Within r2SCAN+rVV10, the band of the Si-O stretch of O bonded to Hf and Si (mixed with the Hf-O stretch of O bonded to Hf and Si; one mode per cell) at the reacting site before the step Hf-O-H* + InMe3 → Hf-O-InMe2* + CH4 (earlier: HfCl4 binds at O-H and loses Cl as HCl, then H2O replaces the grafted group's Cl with OH, releasing HCl (three times)) on low-cristobalite SiO2(101) (single-silanol coverage: 4.9 nm⁻²) (supercell cross-section 1.6 nm²) is found to have a mean bond distance of the stretching bonds of 1.608 Å, a longitudinal Cartesian force constant between the bonded atoms of 26.6 eV/Å² and a contribution of the assigned motion to the band of 50 %.